Simulation summary

formula, symmetry, case, theory, remark, result
wet-etch step in which aqueous OH⁻ breaks the In-N bond of the InN cluster model In(NH2)2(NH3)-NHIn(NH2)2(NH3), -, "3 further explicit waters, etchant at 1 mol/L, hydrolysis", B3LYP-D4/C-PCM, "this method missed its lab check; the metal has fewer neighbors than in many solids, so may react far more easily than its film; the metal may hold too few waters; ωB97M-V's barriers on metals are below measured ones; forms with a further bridge, which can be much lower, were left out", Gibbs free energy increase at 25 °C between the two points that define the ωB97M-V barrier 45.8 kJ mol⁻¹
amorphous In-Ga mixed oxide with a molar In-to-Ga ratio of 2:1, -, "In atom (bonded to 7 O at 2.10 to 2.44 Å), defect-free, quenched sample 8", LAK on r²SCAN geometries, "such values missed their lab check, which had only other elements; a learned potential made the glass", nuclear quadrupole interaction constant C_Q(¹¹⁵In) -194 MHz
"Ni(CO)/Si-covered δ-Ni2Si(100) (b < a < c, Ni-terminated, 15.3 Si/nm²)", -, 1.05 nm² cell, optB88-vdW//rev-vdW-DF2, the same calculation in rev-vdW-DF2 missed its lab check on clean surfaces, "formation energy taking Ni(s), CH4(g), H2O(g) and H2(g) as the reference states 0.85 eV; change in adsorbate binding energy from the clean surface (positive = weakened, negative = strengthened) 0.02 eV"
(101) surface of α-cristobalite SiO2 with 4.9 Q³ silanols/nm², -, "band of the rock of CH3 bonded to Si (the lower in wavenumber of 2 such; one mode per cell) at the reacting site after the step O-H* + SiMe3(NEt2) → O-SiMe2(NEt2)* + CH4, 1.6 nm² cell", r²SCAN+rVV10, such values missed their lab check in r2SCAN+rVV10; the product may have lower forms, harmonic vibrational wavenumber ν̃ 746 cm⁻¹; harmonic wavenumber after deuteration (H → D) 584 cm⁻¹
2H-AlN, -, "Mo(Al), net spin 1 μB at charge +2 and 2 μB at charge +1", DFT-r2SCAN, "such barriers missed their lab check, and real ones can be far lower", Marcus activation energy for hole capture by the defect in charge state +1 0.07 eV
"In-Ga-Zn oxide (amorphous, 3:2:1 metal atomic ratio)", -, "Ga atom (neighbours O at 1.80, 1.88 and 2.01 Å; H at 1.57 Å; nearest metal In at 3.18 Å; 1.57 Å from the defect) at an O vacancy holding one H (charge -1; as H on metal; the missing O was bonded to 1 In, 1 Ga and 2 Zn; nearest metals Ga at 1.8 Å, Zn at 2.1 Å, In at 2.4 Å, Zn at 2.7 Å and Ga at 3.2 Å)", DFT-r2SCAN, "not checked against measurements; a learned potential made the glass; it may ionize in a larger cell; metals trap two of the electrons, and in HSE06 such forms are almost never as stable as charge +1; without the cell's charged background, about 0.2 eV higher per unit of positive charge; with the core hole its sign may differ", Ga 1s BE shift (initial state only) vs. mean Ga BE of the defect-free film 0.52 eV; initial-state ΔBE(Ga 1s) vs. the same atom without the defect 0.18 eV
amorphous In-Zn mixed oxide with a molar In-to-Zn ratio of 1:5, -, "Zn atom (neighbours O at 1.92, 1.94 and 1.95 Å; H at 1.71 Å; nearest metal Zn at 2.92 Å; 1.71 Å from the defect) at interstitial H (charge -1; as H on metal; nearest metals Zn at 1.7 Å, Zn at 1.7 Å, Zn at 1.7 Å, Zn at 3.3 Å and Zn at 3.4 Å)", DFT-r2SCAN, "not checked against measurements; a learned potential made the glass; usually not the lowest form at this charge; without the cell's charged background, about 0.2 eV higher per unit of positive charge; with the core hole its sign may differ", Zn 1s BE shift (initial state only) vs. mean Zn BE of the defect-free film 0.01 eV; initial-state ΔBE(Zn 1s) vs. the same atom without the defect -0.18 eV
"a 5-atom Mg cluster on Ru(0001), with a full layer of H in fcc hollows", -, unreacted with the surface, DFT-PBEsol, the same calculation in r2SCAN+rVV10 missed its lab check, E_upright/heaped − E_flat 0.72 eV
short-circuited Rh(001)/PbTiO3(001)/Rh(001) capacitor with a tetragonal P4mm film, -, "16 cation planes thick, ending in TiO2 below and PbO above, fcc Rh strained to fit the film, abrupt single-domain model, at the top electrode", PBEsol with a finer k-mesh on r²SCAN+rVV10 geometries, "the same calculation in r2SCAN+rVV10 missed its lab check; carriers spilled into the film in r2SCAN+rVV10, so barriers and fields reflect a pinned band edge, not the interface; includes any change in the interface's bonding", n-type SBH difference between polarization states (away from minus toward the electrode) 0.04 eV
amorphous In-Zn mixed oxide with a molar In-to-Zn ratio of 2:1, -, "In atom (bonded to 5 O; 3.83 Å from the defect) at an O vacancy holding one H (charge +1; as H on metal; the missing O was bonded to 3 In; nearest metals In at 1.7 Å, In at 2.0 Å, In at 3.3 Å, Zn at 3.5 Å and In at 3.6 Å)", LAK on r²SCAN geometries, "such values missed their lab check, which had only other elements; a learned potential made the glass; includes a lasting rearrangement of the glass", nuclear quadrupole interaction constant C_Q(¹¹⁵In) -68 MHz
co-substituted antipolar Pbca-Hf0.5Zr0.5O2 with Y at a cation fraction of 3.12% and F at an anion fraction of 1.56%, -, "stress-free, one quasi-random Zr16Hf15YO63F cell", DFT-r2SCAN, not checked against measurements, "min(a_pc, b_pc, c_pc) 5.036 Å; intermediate-length cell edge in the pseudocubic setting 5.094 Å; length of the longest pseudocubic cell edge 5.257 Å"
Si(100)-(2×1):Cl with one Cl on each dimer atom, -, "etch step (*Ge)2(*GeCl)SiCl + Cl(g) → (*Ge)(*GeCl)SiCl2 + *Ge• (Cl• breaking the Si-Ge back bond, from the Si side; Ge in place of three of the site's Si neighbours), 1.18 nm² cell", HSE06-D3(BJ)//r²SCAN+rVV10, this method missed its lab check on barriers; its electronic state is in doubt; semilocal DFT tends to lower or remove radicals' barriers; the saddle covers only part of the step; the saddle may be that of another motion, reverse activation energy 0.78 eV
Mo2C, No. 60, "vacancy-assisted Nb migration, on Mo's site, paired with a vacancy of Mo, axes a < c < b", DFT-r2SCAN, not checked against measurements, solute–vacancy binding energy (positive = attractive) 0.02 eV
the reaction SiHI3* → SiI3* + H* on Si-terminated HfSi(210) (axes b < c < a), -, -, optB88-vdW//rev-vdW-DF2, "the same calculation in rev-vdW-DF2 missed its lab check; it probably has a faster way to split; only an estimate, as no saddle converged; further bonds break past the saddle", "apparent activation barrier, referenced to the gas-phase reactant -1.57 eV"
"thermal ALD of IrAl on Al/Ir-terminated IrAl(110) from Ir(acac)(CO)2, then AlCl3, then H2", -, "doses: 10 Pa for 2 s then 100 Pa for 10 s then 100 Pa for 10 s, with 5 s purges, acac: acetylacetonate", a mean-field microkinetic model on optB88-vdW//rev-vdW-DF2 (worse than guessing on published processes), "this model missed its lab check; growth from the precursor alone may be false; the model has no sink for the precursor's carbon, so any that stays limits growth; no growth of IrAl, with solid Al2O3 favoured; that may be false, as this functional puts deposition too far uphill", "net GPC (Ir, 100 °C) 0.053 atoms/nm²"
gas-phase protolysis Al(CH3CH(CH3)O)(CH3)2 + CH3OH → Al(CH3O)(CH3)2 + CH3CH(CH3)OH, -, -, PBE0-D3(BJ)//ωB97X-D3(BJ), the same calculation in ωB97M-V missed its lab check on activation energies; the saddle lies below the separated products, ΔH‡(298 K) relative to separated reactants on the singlet surface -69.8 kJ mol⁻¹
gaseous PdH(acac), -, name: (acetylacetonato)hydridopalladium, binary-encounter-Bethe (BEB) theory on G0W0 levels//ωB97X-D3(BJ), not checked against measurements, total electron impact ionisation cross-section at 70 eV 22.8 Å²; total electron impact ionisation cross-section at 100 eV 22.6 Å²; total electron impact ionisation cross-section at 200 eV 18.5 Å²; total electron impact ionisation cross-section at 500 eV 11.2 Å²; total electron impact ionisation cross-section at 1000 eV 6.86 Å²
CF2 adsorbed on bare InAs(110), -, "coverage 0.64 per nm², intact", RPBE-D3//r²SCAN+rVV10, the same calculation in r2SCAN+rVV10 missed its lab check; a bond of the surface opens, E_ad (negative values indicate attraction to the surface) -0.83 eV
the gas-phase dissociative ionization e⁻ + Sn(OH)(Me-amd) → Sn(Me-amd)⁺ + OH + 2 e⁻, -, "Me-amd: N,N'-dimethylacetamidinato", CCSD(T)//ωB97X-D3(BJ), not checked against measurements, 0 K thermochemical limit for the reaction 9.62 eV
interstitially incorporated Be in amorphous W39Si23N38, -, "relaxed from the largest voids, mean over sites", RPBE on r²SCAN geometries, not checked against measurements; a learned potential made the glass; the glass settled further at some sites, solution energy with bulk beryllium as the reference state -0.61 eV
"In-Ga-Zn oxide (amorphous, 1:3:2 metal atomic ratio)", -, "O atom (bonded to 3 Ga at 1.86 to 1.94 Å), defect-free, quenched sample 6", LAK on r²SCAN geometries, such values missed their lab check; a learned potential made the glass, NQCC C_Q for ¹⁷O 4.20 MHz
amorphous Ga-Zn mixed oxide with a molar Ga-to-Zn ratio of 1:1, -, "Ga atom (bonded to 4 O; 3.72 Å from the defect) at interstitial H (charge +1; as a hydroxyl; nearest metals Ga at 2.4 Å, Zn at 2.6 Å, Zn at 2.6 Å, Ga at 2.6 Å and Zn at 2.7 Å)", LAK on r²SCAN geometries, such values missed their lab check; a learned potential made the glass, ⁷¹Ga quadrupole coupling constant (C_Q) -16.8 MHz
MgAl2O4 spinel, Fd-3m, interstitial Co, DD-RSH-CAM, a lower state may be missing; less sure for a partly filled d or f shell; the carriers may be the host's own; a charge may not be stable; the host's gap may be too wide; this method missed its lab check, (3+/4+) thermodynamic transition level above the valence band edge 0.59 eV; (3+/4+) thermodynamic transition level below the conduction band edge 8.64 eV
amorphous InGaZnO4 with a surface OH density of 6.9 nm⁻², -, "band of the Si-H stretch of SiH2 bonded to N and O (the higher in wavenumber of 2 such; one mode per cell) at the reacting site before the step O-H* + O-SiH2(NHtBu)* → (O)2SiH2* + tBuNH2 (earlier: SiH2(NHtBu)2 binds at O-H and loses NHtBu as tBuNH2), 1.2 nm² cell", rev-vdW-DF2, "not checked against measurements; one small patch, and a learned potential made the glass", "infrared intensity I_⊥ (per cell, field perpendicular to the surface plane) 30 km/mol"
amorphous In2O3, -, "H atom (of a hydroxyl; nearest O at 1.028 and 1.56 Å; its O has In at 2.20 Å (which has 5 O), In at 2.27 Å (4 O), In at 2.27 Å (6 O)) at interstitial H (charge -1; as a hydroxyl; nearest metals In at 2.5 Å, In at 2.6 Å, In at 2.8 Å, In at 2.9 Å and In at 3.3 Å)", HSE06 on r²SCAN geometries, "such values missed their lab check, which had only other elements; a learned potential made the glass; it may ionize in a larger cell; metals trap two of the electrons, and in HSE06 such forms are almost never as stable as charge +1", ²H quadrupolar coupling constant (C_Q) 0.144 MHz; η_Q 0.05
"In-Ga-Zn oxide (amorphous, 2:2:1 metal atomic ratio)", -, "O atom (neighbours Ga at 1.95 Å (which has 5 O), Zn at 2.09 Å (5 O), In at 2.11 Å (5 O), In at 2.15 Å (6 O)), defect-free, quenched sample 6, 1 eV broadening, energy scale calibrated to ZnO's measured peak", LAK with a full core hole on r²SCAN geometries, such values missed their lab check; a learned potential made the glass, O K-edge onset energy (σ = 0.25 Mb) 532.29 eV; center of mass of the O K-edge XAS spectrum between 528 and 548 eV 538.61 eV; O K-edge NEXAFS peak position (1st of 2) 535.5 eV; O K-edge XAS peak position (peak 2 of 2) 539.7 eV
monoclinic HfO2, P21/c, "Ta on Hf's site next to Y on Hf's site, charge -1, spin 1/2, about C1 symmetry, nucleus: O with 1 Hf at 2.00 Å, 1 Ta at 2.02 Å and 1 Y at 2.28 Å, 2.02 Å from the atom with the most spin", DFT-HSE06, -, isotropic hyperfine parameter a for ¹⁷O 4.71 MHz; anisotropic ¹⁷O hyperfine coupling constant b (A∥ = a + 2b) -3.79 MHz; ¹⁷O quadrupole coupling constant -1.97 MHz; quadrupolar asymmetry parameter η_Q 0.72; atomic spin population (Voronoi partitioning) 0.039 electrons; integrated s spin density inside the atomic PAW sphere -0.001 electrons
"In-Ga-Zn oxide (amorphous, 2:1:3 metal atomic ratio)", -, "Zn atom (with a share of the trapped electrons; neighbours O at 1.95 and 2.04 Å; H at 1.74 Å; nearest metal In at 2.57 Å; 1.15 Å from the defect) at an O vacancy holding one H (charge -1; as H on metal; the missing O was bonded to 1 In and 2 Zn; nearest metals Zn at 1.2 Å, In at 1.8 Å, Zn at 2.0 Å, Zn at 3.2 Å and Zn at 3.3 Å)", DFT-r2SCAN, "a learned potential made the glass; it may ionize in a larger cell; metals trap two of the electrons, and in HSE06 such forms are almost never as stable as charge +1", number of s electrons gained within the atom's sphere on introducing the defect 0.07
"F-covered GaAs(110) at a coverage of 11.8 F atoms/nm², starting from the clean surface", -, 1.35 nm² cell, r²SCAN+rVV10, "a rebuilt layer, which a real surface needn't reach", "mean net atomic charge (Bader) before modification, surface Ga that gains 1 added F neighbors 0.73 e; mean net atomic charge (Bader) after modification, surface Ga with 1 added F neighbors 1.10 e; mean d(Ga–As) of intact back bonds, pre-modification, surface Ga receiving 1 added F 2.460 Å; final mean length of surviving Ga–As back bonds at surface Ga coordinated by 1 added F 2.439 Å"
Ag at the Σ3 (112)[1-10] symmetric tilt grain boundary in fcc Ir, -, "substituting for Ir, 1.38 solute atoms per nm²", PBEsol+SOC + Landauer transport, the same calculation in r2SCAN missed its lab check on pure metals' clean boundaries; may not be converged, additional specific resistance due to the solute 0.021 fΩ m²; resistance–area product (RA) 0.622 fΩ m²; mean electron reflection probability 54.2 %; G/A (Landauer) 0.8708 ×10¹⁵ S/m²
O vacancy near the interface of amorphous Al2O3 on single-layer WSe2, -, "4.3 Å into the amorphous Al2O3 from interface 2, at a site bonded to 3 Al", HISS, one site in one model; a metastable level in HSE06; the same calculation in HSE06 missed its lab check, +1/0 transition energy above the valence-band top of single-layer WSe2 1.42 eV
gas-phase formation of SnH3(CH3) and CH4 from SnH2(CH3)2 and H2 by protonolysis, -, -, transition-state theory with Eckart tunneling on ωB97M-V//ωB97X-D3(BJ), this method missed its lab check on rates, high-pressure-limit log₁₀(reaction efficiency per collision) at 100 °C -40.1; high-pressure-limit log₁₀(reaction efficiency per collision) at 200 °C -33.3; high-pressure-limit log₁₀(reaction efficiency per collision) at 300 °C -28.2; high-pressure-limit log₁₀(reaction efficiency per collision) at 400 °C -24.6